{"compound": "In3LaAs2 (indium lanthanum arsenide)", "space_group": "P-3m1, trigonal", "method": "r²SCAN", "DOS within ~0.2 eV of E_F [states/eV per atom]": 0.493}
{"compound": "HfTi2C4 (hafnium titanium carbide)", "space_group": "Immm, orthorhombic", "system": "same cell size and shape as HfTi2B4", "method": "PBEsol", "DOS within ~0.2 eV of E_F [states/eV per atom]": 0.412}